{"compound": "gaseous AlMe3(OH2)⁺", "system": "doublet, cation of: aquatrimethylaluminium", "method": "ωB97X-D3(BJ)", "θ_max(C–Al–O) [deg]": 105}